Computed values

rev-vdW-DF2 predicts that solid Gd(C5HMe4)3 (C5HMe4 has SMILES Cc1c(C)c(C)[cH-]c1C) (hypothetical R-3 molecular crystal with 2 formula units in the primitive cell, packing taken from the Y analog) has an average gadolinium–carbon bond length of 2.737 Å, a minimum intermolecular C–H distance of 2.69 Å, a shortest intermolecular H···H distance of 2.20 Å and a shortest intermolecular C···C distance of 3.55 Å.